Relaxed structures from a DFT study of interstitial Cu at the threading edge (a-type) dislocation in ZnO (P63mc)

They can include metastable forms and reference structures, such as a clean host or a free molecule. Learned potentials proposed many of the starting structures, and made any amorphous part.

The defect in the perfect supercell (CuO336Zn336), relaxed in r2SCAN:
673
Lattice="17.7938 -19.6126 0 21.0291 19.6126 0 0 0 10.4225" pbc="T T T"
Zn 17.794 -17.815 0.018
Zn 22.695 -14.943 0.003
Zn 14.498 -12.106 0.018
Zn 21.088 -12.107 0.018
Zn 16.153 -9.296 0.003
Zn 19.435 -9.296 0.003
Zn 3.26 1.827 0.003
Zn 35.562 1.825 0.002
Zn 33.921 4.668 0.002
Zn 16.029 -15.028 0.126
Zn 19.557 -15.026 0.126
Zn 17.793 -11.973 0.126
O 17.794 -17.752 1.99
O 16.164 -14.95 2.047
O 19.423 -14.949 2.048
O 22.651 -14.944 1.98
O 11.316 -12.139 1.972
O 14.552 -12.138 1.99
O 17.794 -12.127 2.047
O 21.035 -12.137 1.99
O 24.272 -12.138 1.972
O 9.701 -9.338 1.966
O 12.935 -9.335 1.972
O 16.175 -9.334 1.979
O 19.412 -9.333 1.979
O 22.653 -9.334 1.972
O 25.886 -9.337 1.966
O 8.086 -6.538 1.964
O 11.319 -6.534 1.966
O 14.555 -6.533 1.97
O 17.794 -6.534 1.972
O 21.033 -6.532 1.97
O 24.269 -6.533 1.966
O 27.503 -6.536 1.963
O 30.736 -6.539 1.962
O 6.47 -3.739 1.965
O 9.704 -3.734 1.964
O 12.939 -3.733 1.965
O 16.176 -3.733 1.965
O 19.413 -3.733 1.965
O 22.649 -3.732 1.964
O 25.884 -3.733 1.963
O 29.118 -3.736 1.962
O 32.352 -3.74 1.964
O 1.618 -0.942 1.972
O 4.854 -0.939 1.97
O 8.088 -0.934 1.966
O 11.323 -0.932 1.964
O 14.559 -0.932 1.962
O 17.794 -0.932 1.962
O 21.03 -0.932 1.962
O 24.265 -0.932 1.962
O 27.5 -0.933 1.962
O 30.734 -0.936 1.965
O 33.968 -0.94 1.969
O 37.204 -0.942 1.972
O 3.239 1.865 1.98
O 6.472 1.867 1.973
O 9.707 1.869 1.966
O 12.943 1.869 1.962
O 16.177 1.869 1.961
O 19.412 1.869 1.961
O 22.646 1.869 1.961
O 25.881 1.869 1.962
O 29.115 1.868 1.965
O 32.35 1.866 1.972
O 35.583 1.864 1.978
O 8.094 4.671 1.97
O 11.328 4.671 1.964
O 14.561 4.67 1.961
O 17.795 4.67 1.96
O 21.028 4.67 1.96
O 24.262 4.67 1.961
O 27.495 4.67 1.964
O 30.729 4.67 1.969
O 33.965 4.667 1.979
O 9.712 7.473 1.966
O 12.945 7.472 1.962
O 16.178 7.471 1.961
O 19.411 7.471 1.96
O 22.645 7.471 1.961
O 25.878 7.471 1.962
O 29.111 7.472 1.966
O 11.327 10.274 1.963
O 14.56 10.272 1.961
O 17.794 10.271 1.961
O 21.028 10.271 1.961
O 24.262 10.271 1.962
O 27.496 10.273 1.963
O 16.176 13.071 1.962
O 19.411 13.071 1.962
O 22.646 13.071 1.963
O 25.88 13.072 1.963
O 17.793 15.87 1.965
O 21.029 15.871 1.966
O 24.264 15.871 1.966
Zn 14.517 -15.901 2.645
Zn 17.794 -15.9 2.64
Zn 21.071 -15.901 2.647
Zn 12.921 -13.076 2.605
Zn 16.156 -13.063 2.64
Zn 19.431 -13.063 2.64
Zn 22.666 -13.075 2.606
Zn 11.314 -10.269 2.599
Zn 14.55 -10.255 2.605
Zn 21.038 -10.255 2.605
Zn 24.274 -10.267 2.599
Zn 27.506 -10.271 2.593
Zn 17.794 -10.225 2.646
Zn 9.702 -7.469 2.593
Zn 12.935 -7.462 2.597
Zn 16.172 -7.454 2.603
Zn 19.416 -7.454 2.603
Zn 22.654 -7.461 2.597
Zn 25.887 -7.467 2.593
Zn 29.119 -7.472 2.59
Zn 4.854 -4.675 2.592
Zn 8.089 -4.671 2.592
Zn 11.322 -4.665 2.592
Zn 14.557 -4.66 2.594
Zn 17.794 -4.659 2.594
Zn 21.032 -4.66 2.594
Zn 24.267 -4.664 2.592
Zn 27.5 -4.669 2.59
Zn 30.733 -4.673 2.591
Zn 3.24 -1.879 2.597
Zn 6.476 -1.874 2.595
Zn 9.708 -1.867 2.592
Zn 12.942 -1.863 2.591
Zn 16.177 -1.862 2.591
Zn 19.412 -1.862 2.59
Zn 22.648 -1.863 2.59
Zn 25.881 -1.866 2.59
Zn 29.114 -1.87 2.591
Zn 32.346 -1.876 2.594
Zn 35.582 -1.88 2.597
Zn 1.628 0.917 2.606
Zn 4.865 0.922 2.603
Zn 8.096 0.931 2.595
Zn 11.328 0.935 2.591
Zn 14.561 0.936 2.59
Zn 17.795 0.937 2.589
Zn 21.029 0.936 2.589
Zn 24.263 0.936 2.589
Zn 27.495 0.933 2.591
Zn 30.727 0.929 2.594
Zn 33.957 0.921 2.602
Zn 37.194 0.916 2.605
Zn 6.487 3.732 2.603
Zn 9.715 3.735 2.594
Zn 12.946 3.736 2.59
Zn 16.179 3.736 2.589
Zn 19.412 3.736 2.588
Zn 22.644 3.736 2.588
Zn 25.877 3.735 2.59
Zn 29.107 3.734 2.594
Zn 32.335 3.73 2.602
Zn 8.101 6.539 2.597
Zn 11.331 6.538 2.592
Zn 14.562 6.537 2.589
Zn 17.795 6.537 2.588
Zn 21.028 6.537 2.588
Zn 24.26 6.537 2.589
Zn 27.492 6.537 2.591
Zn 30.722 6.538 2.597
Zn 12.944 9.339 2.59
Zn 16.177 9.338 2.589
Zn 19.411 9.337 2.588
Zn 22.645 9.337 2.589
Zn 25.878 9.338 2.59
Zn 29.111 9.34 2.593
Zn 14.559 12.138 2.59
Zn 17.793 12.137 2.589
Zn 21.028 12.137 2.59
Zn 24.263 12.137 2.59
Zn 27.497 12.139 2.591
Zn 16.173 14.936 2.591
Zn 19.41 14.935 2.592
Zn 22.647 14.936 2.593
Zn 21.029 17.733 2.598
O 14.545 -15.885 4.611
O 17.794 -15.888 4.618
O 21.042 -15.884 4.613
O 12.926 -13.079 4.581
O 16.166 -13.069 4.617
O 19.421 -13.069 4.618
O 22.661 -13.078 4.582
O 11.32 -10.272 4.576
O 14.554 -10.259 4.581
O 17.794 -10.258 4.612
O 21.034 -10.259 4.582
O 24.268 -10.271 4.576
O 27.502 -10.273 4.57
O 9.705 -7.47 4.571
O 12.939 -7.464 4.574
O 16.175 -7.464 4.58
O 19.413 -7.463 4.58
O 22.65 -7.463 4.574
O 25.884 -7.469 4.57
O 29.117 -7.472 4.568
O 4.855 -4.673 4.57
O 8.09 -4.67 4.57
O 11.323 -4.666 4.57
O 14.559 -4.664 4.571
O 17.794 -4.664 4.572
O 21.03 -4.663 4.571
O 24.265 -4.665 4.569
O 27.499 -4.669 4.568
O 30.733 -4.672 4.568
O 3.24 -1.875 4.574
O 6.474 -1.871 4.572
O 9.708 -1.867 4.569
O 12.942 -1.865 4.569
O 16.177 -1.864 4.568
O 19.412 -1.864 4.568
O 22.647 -1.864 4.568
O 25.881 -1.866 4.567
O 29.114 -1.869 4.568
O 32.348 -1.872 4.571
O 35.582 -1.875 4.574
O 1.627 0.923 4.582
O 4.858 0.929 4.58
O 8.092 0.933 4.573
O 11.326 0.935 4.569
O 14.561 0.936 4.567
O 17.795 0.936 4.566
O 21.029 0.936 4.566
O 24.263 0.935 4.567
O 27.496 0.934 4.568
O 30.73 0.931 4.572
O 33.964 0.928 4.579
O 37.195 0.922 4.581
O 6.478 3.734 4.58
O 9.712 3.735 4.572
O 12.945 3.736 4.568
O 16.178 3.736 4.566
O 19.412 3.736 4.566
O 22.645 3.736 4.566
O 25.878 3.735 4.567
O 29.111 3.734 4.571
O 32.345 3.733 4.579
O 8.096 6.537 4.574
O 11.328 6.537 4.569
O 14.561 6.537 4.567
O 17.795 6.537 4.566
O 21.028 6.537 4.566
O 24.261 6.537 4.567
O 27.494 6.537 4.569
O 30.727 6.536 4.574
O 12.942 9.338 4.568
O 16.177 9.338 4.566
O 19.411 9.338 4.566
O 22.645 9.338 4.566
O 25.88 9.338 4.568
O 29.114 9.339 4.57
O 14.558 12.139 4.567
O 17.793 12.139 4.567
O 21.029 12.139 4.567
O 24.264 12.139 4.568
O 27.5 12.14 4.569
O 16.173 14.938 4.569
O 19.41 14.939 4.57
O 22.647 14.939 4.57
O 21.029 17.74 4.576
Zn 17.793 -17.783 5.192
Zn 16.164 -14.95 5.207
Zn 19.423 -14.95 5.208
Zn 22.668 -14.941 5.221
Zn 11.304 -12.136 5.205
Zn 14.525 -12.122 5.191
Zn 17.794 -12.127 5.207
Zn 21.062 -12.121 5.192
Zn 24.283 -12.135 5.205
Zn 9.697 -9.336 5.2
Zn 12.927 -9.326 5.205
Zn 16.165 -9.321 5.22
Zn 19.423 -9.32 5.22
Zn 22.661 -9.325 5.205
Zn 25.891 -9.334 5.199
Zn 8.085 -6.537 5.197
Zn 11.317 -6.53 5.199
Zn 14.553 -6.526 5.202
Zn 17.794 -6.526 5.203
Zn 21.035 -6.526 5.202
Zn 24.271 -6.529 5.199
Zn 27.503 -6.535 5.196
Zn 30.736 -6.54 5.195
Zn 6.472 -3.74 5.198
Zn 9.705 -3.734 5.197
Zn 12.939 -3.73 5.197
Zn 16.176 -3.728 5.198
Zn 19.413 -3.728 5.198
Zn 22.65 -3.729 5.197
Zn 25.884 -3.732 5.196
Zn 29.117 -3.737 5.196
Zn 32.35 -3.742 5.197
Zn 1.622 -0.953 5.205
Zn 37.2 -0.954 5.205
Zn 4.858 -0.944 5.202
Zn 8.092 -0.936 5.199
Zn 11.325 -0.932 5.197
Zn 14.56 -0.93 5.196
Zn 17.795 -0.929 5.195
Zn 21.03 -0.93 5.195
Zn 24.264 -0.931 5.195
Zn 27.498 -0.934 5.196
Zn 30.73 -0.938 5.198
Zn 33.963 -0.945 5.201
Zn 3.245 1.849 5.221
Zn 35.578 1.848 5.22
Zn 6.479 1.864 5.204
Zn 9.712 1.867 5.199
Zn 12.945 1.869 5.196
Zn 16.178 1.87 5.194
Zn 19.412 1.87 5.194
Zn 22.645 1.87 5.194
Zn 25.879 1.868 5.195
Zn 29.111 1.866 5.198
Zn 32.343 1.862 5.203
Zn 8.101 4.67 5.202
Zn 11.331 4.67 5.197
Zn 14.562 4.67 5.195
Zn 17.795 4.67 5.194
Zn 21.028 4.67 5.194
Zn 24.261 4.67 5.194
Zn 27.492 4.67 5.197
Zn 30.722 4.669 5.202
Zn 33.948 4.67 5.22
Zn 9.717 7.474 5.199
Zn 12.947 7.472 5.195
Zn 16.179 7.471 5.194
Zn 19.411 7.471 5.194
Zn 22.644 7.471 5.194
Zn 25.876 7.471 5.195
Zn 29.106 7.473 5.199
Zn 11.328 10.274 5.196
Zn 14.561 10.271 5.195
Zn 17.794 10.27 5.194
Zn 21.028 10.27 5.194
Zn 24.262 10.271 5.195
Zn 27.495 10.273 5.197
Zn 16.175 13.069 5.195
Zn 19.411 13.069 5.196
Zn 22.646 13.069 5.196
Zn 25.881 13.071 5.196
Zn 17.791 15.866 5.198
Zn 21.028 15.866 5.199
Zn 24.266 15.867 5.199
O 17.793 -17.804 7.177
O 16.168 -14.948 7.199
O 19.418 -14.947 7.201
O 22.655 -14.939 7.198
O 11.304 -12.135 7.183
O 14.507 -12.111 7.177
O 17.793 -12.133 7.2
O 21.08 -12.111 7.178
O 24.284 -12.134 7.183
O 9.697 -9.336 7.177
O 12.926 -9.326 7.183
O 16.169 -9.332 7.198
O 19.418 -9.332 7.198
O 22.662 -9.325 7.183
O 25.891 -9.334 7.177
O 8.084 -6.537 7.175
O 11.316 -6.531 7.177
O 14.555 -6.531 7.18
O 17.794 -6.532 7.181
O 21.034 -6.53 7.179
O 24.272 -6.53 7.176
O 27.504 -6.535 7.174
O 30.736 -6.539 7.173
O 6.47 -3.739 7.176
O 9.703 -3.733 7.175
O 12.939 -3.731 7.175
O 16.176 -3.732 7.176
O 19.413 -3.732 7.176
O 22.65 -3.731 7.174
O 25.885 -3.732 7.173
O 29.118 -3.736 7.173
O 32.351 -3.74 7.174
O 1.621 -0.954 7.183
O 37.201 -0.954 7.183
O 4.855 -0.94 7.18
O 8.089 -0.934 7.177
O 11.323 -0.932 7.174
O 14.559 -0.932 7.173
O 17.794 -0.932 7.173
O 21.03 -0.931 7.173
O 24.265 -0.931 7.173
O 27.5 -0.933 7.173
O 30.733 -0.936 7.176
O 33.967 -0.941 7.179
O 3.237 1.859 7.198
O 6.474 1.867 7.182
O 9.708 1.868 7.176
O 12.943 1.869 7.173
O 16.177 1.869 7.172
O 19.412 1.869 7.172
O 22.646 1.869 7.172
O 25.88 1.868 7.173
O 29.114 1.867 7.176
O 32.348 1.865 7.181
O 35.585 1.858 7.197
O 8.096 4.671 7.18
O 11.329 4.67 7.175
O 14.562 4.67 7.172
O 17.795 4.67 7.171
O 21.028 4.67 7.171
O 24.261 4.67 7.172
O 27.494 4.67 7.174
O 30.727 4.67 7.179
O 33.96 4.672 7.197
O 9.716 7.474 7.176
O 12.946 7.472 7.173
O 16.178 7.471 7.172
O 19.411 7.47 7.171
O 22.644 7.471 7.172
O 25.876 7.471 7.173
O 29.107 7.473 7.176
O 11.328 10.274 7.174
O 14.561 10.271 7.172
O 17.794 10.27 7.172
O 21.028 10.27 7.172
O 24.262 10.271 7.173
O 27.495 10.273 7.174
O 16.176 13.07 7.173
O 19.411 13.069 7.173
O 22.646 13.069 7.174
O 25.88 13.071 7.174
O 17.791 15.866 7.176
O 21.028 15.866 7.177
O 24.265 15.867 7.176
Zn 17.793 -15.965 7.728
Zn 16.099 -13.031 7.726
Zn 19.487 -13.03 7.729
Zn 14.537 -15.889 7.811
Zn 21.049 -15.888 7.813
Zn 12.902 -13.074 7.819
Zn 22.685 -13.073 7.82
Zn 11.309 -10.266 7.808
Zn 24.279 -10.264 7.808
Zn 27.508 -10.271 7.803
Zn 14.538 -10.241 7.82
Zn 17.794 -10.249 7.812
Zn 21.05 -10.24 7.82
Zn 9.7 -7.467 7.804
Zn 12.932 -7.454 7.807
Zn 16.173 -7.452 7.81
Zn 19.415 -7.452 7.81
Zn 22.656 -7.454 7.807
Zn 25.888 -7.465 7.803
Zn 29.12 -7.471 7.801
Zn 4.856 -4.677 7.803
Zn 8.089 -4.67 7.803
Zn 11.321 -4.662 7.803
Zn 14.557 -4.659 7.804
Zn 17.794 -4.658 7.805
Zn 21.032 -4.658 7.804
Zn 24.268 -4.661 7.803
Zn 27.501 -4.668 7.801
Zn 30.733 -4.673 7.801
Zn 3.244 -1.885 7.807
Zn 6.477 -1.874 7.804
Zn 9.708 -1.866 7.803
Zn 12.942 -1.863 7.802
Zn 16.177 -1.862 7.802
Zn 19.412 -1.862 7.801
Zn 22.647 -1.862 7.801
Zn 25.881 -1.865 7.801
Zn 29.113 -1.87 7.802
Zn 32.345 -1.876 7.803
Zn 35.577 -1.886 7.807
Zn 1.635 0.9 7.82
Zn 4.867 0.922 7.811
Zn 8.096 0.931 7.806
Zn 11.328 0.935 7.802
Zn 14.561 0.936 7.801
Zn 17.795 0.937 7.8
Zn 21.029 0.937 7.8
Zn 24.262 0.936 7.8
Zn 27.495 0.933 7.802
Zn 30.726 0.929 7.805
Zn 33.955 0.92 7.81
Zn 37.187 0.899 7.819
Zn 6.489 3.73 7.811
Zn 9.717 3.734 7.804
Zn 12.947 3.736 7.801
Zn 16.179 3.736 7.8
Zn 19.412 3.736 7.799
Zn 22.644 3.736 7.8
Zn 25.876 3.735 7.801
Zn 29.106 3.733 7.804
Zn 32.333 3.729 7.81
Zn 8.108 6.538 7.808
Zn 11.334 6.537 7.803
Zn 14.563 6.537 7.8
Zn 17.795 6.537 7.799
Zn 21.027 6.536 7.799
Zn 24.259 6.536 7.8
Zn 27.489 6.536 7.803
Zn 30.715 6.536 7.807
Zn 12.945 9.338 7.801
Zn 16.178 9.337 7.8
Zn 19.411 9.337 7.8
Zn 22.644 9.337 7.8
Zn 25.877 9.338 7.801
Zn 29.109 9.34 7.804
Zn 14.558 12.137 7.801
Zn 17.793 12.136 7.801
Zn 21.028 12.136 7.801
Zn 24.263 12.137 7.801
Zn 27.497 12.139 7.802
Zn 16.171 14.934 7.802
Zn 19.409 14.933 7.803
Zn 22.647 14.933 7.803
Zn 21.029 17.727 7.808
Cu 17.789 -14.011 9.241
O 14.508 -15.907 9.794
O 17.795 -15.926 9.818
O 21.08 -15.906 9.795
O 12.924 -13.077 9.798
O 19.453 -13.051 9.817
O 22.663 -13.076 9.798
O 16.132 -13.049 9.816
O 11.319 -10.271 9.787
O 14.552 -10.257 9.798
O 21.036 -10.257 9.798
O 24.269 -10.27 9.787
O 27.503 -10.273 9.782
O 17.794 -10.215 9.794
O 9.705 -7.471 9.782
O 12.938 -7.461 9.786
O 22.65 -7.46 9.785
O 25.884 -7.469 9.782
O 29.117 -7.473 9.779
O 16.173 -7.447 9.788
O 19.416 -7.447 9.788
O 4.856 -4.675 9.781
O 8.091 -4.672 9.781
O 11.323 -4.665 9.781
O 14.557 -4.658 9.782
O 17.794 -4.658 9.783
O 21.032 -4.657 9.781
O 24.266 -4.664 9.78
O 27.498 -4.67 9.779
O 30.731 -4.674 9.779
O 3.242 -1.877 9.786
O 6.479 -1.875 9.782
O 9.71 -1.868 9.781
O 12.943 -1.863 9.78
O 16.177 -1.862 9.779
O 19.412 -1.861 9.779
O 22.647 -1.862 9.778
O 25.88 -1.866 9.779
O 29.112 -1.871 9.78
O 32.343 -1.877 9.781
O 35.58 -1.877 9.785
O 1.628 0.92 9.798
O 4.871 0.919 9.789
O 8.097 0.93 9.784
O 11.329 0.935 9.78
O 14.561 0.936 9.778
O 17.795 0.937 9.778
O 21.029 0.937 9.777
O 24.262 0.936 9.778
O 27.494 0.933 9.779
O 30.725 0.928 9.783
O 33.951 0.917 9.788
O 37.195 0.92 9.798
O 6.494 3.728 9.789
O 9.717 3.734 9.782
O 12.947 3.736 9.779
O 16.179 3.737 9.777
O 19.412 3.737 9.777
O 22.644 3.736 9.777
O 25.876 3.735 9.778
O 29.105 3.733 9.781
O 32.329 3.727 9.788
O 8.099 6.536 9.786
O 11.33 6.537 9.78
O 14.562 6.537 9.778
O 17.795 6.537 9.777
O 21.028 6.537 9.777
O 24.261 6.537 9.778
O 27.493 6.537 9.78
O 30.723 6.535 9.785
O 12.943 9.338 9.779
O 16.177 9.338 9.778
O 19.411 9.338 9.777
O 22.645 9.338 9.778
O 25.88 9.338 9.779
O 29.114 9.339 9.782
O 14.557 12.138 9.778
O 17.793 12.138 9.778
O 21.029 12.139 9.779
O 24.264 12.139 9.779
O 27.5 12.139 9.78
O 16.172 14.937 9.78
O 19.41 14.938 9.781
O 22.647 14.939 9.782
O 21.029 17.738 9.787
Zn 11.296 -12.134 10.418
Zn 24.291 -12.133 10.418
Zn 9.696 -9.335 10.411
Zn 12.921 -9.32 10.418
Zn 22.667 -9.32 10.418
Zn 25.892 -9.334 10.411
Zn 8.085 -6.538 10.409
Zn 11.316 -6.529 10.411
Zn 14.549 -6.518 10.415
Zn 17.794 -6.518 10.417
Zn 21.04 -6.517 10.414
Zn 24.273 -6.527 10.411
Zn 27.504 -6.535 10.408
Zn 30.735 -6.541 10.407
Zn 6.473 -3.743 10.41
Zn 9.705 -3.734 10.409
Zn 12.938 -3.727 10.409
Zn 16.176 -3.725 10.41
Zn 19.414 -3.725 10.409
Zn 22.651 -3.726 10.409
Zn 25.885 -3.731 10.408
Zn 29.116 -3.738 10.407
Zn 32.348 -3.745 10.409
Zn 1.624 -0.961 10.418
Zn 4.863 -0.952 10.415
Zn 33.958 -0.954 10.414
Zn 37.198 -0.962 10.417
Zn 8.094 -0.938 10.41
Zn 11.326 -0.932 10.408
Zn 14.56 -0.929 10.407
Zn 17.795 -0.928 10.407
Zn 21.03 -0.928 10.406
Zn 24.265 -0.93 10.407
Zn 27.497 -0.934 10.407
Zn 30.728 -0.94 10.409
Zn 6.486 1.859 10.418
Zn 9.714 1.867 10.41
Zn 12.946 1.869 10.407
Zn 16.178 1.871 10.406
Zn 19.412 1.871 10.405
Zn 22.645 1.87 10.406
Zn 25.878 1.869 10.407
Zn 29.108 1.865 10.409
Zn 32.336 1.858 10.417
Zn 8.11 4.67 10.415
Zn 11.334 4.67 10.409
Zn 14.564 4.671 10.406
Zn 17.796 4.671 10.405
Zn 21.028 4.67 10.405
Zn 24.259 4.67 10.406
Zn 27.488 4.67 10.409
Zn 30.712 4.668 10.414
Zn 9.719 7.474 10.411
Zn 12.948 7.472 10.407
Zn 16.179 7.471 10.406
Zn 19.411 7.471 10.405
Zn 22.643 7.471 10.406
Zn 25.875 7.472 10.407
Zn 29.104 7.473 10.411
Zn 11.329 10.274 10.408
Zn 14.561 10.271 10.406
Zn 17.794 10.27 10.406
Zn 21.028 10.27 10.406
Zn 24.261 10.271 10.407
Zn 27.494 10.273 10.408
Zn 16.175 13.068 10.407
Zn 19.41 13.068 10.407
Zn 22.646 13.069 10.408
Zn 25.881 13.069 10.408
Zn 17.79 15.863 10.41
Zn 21.028 15.864 10.411
Zn 24.267 15.864 10.411
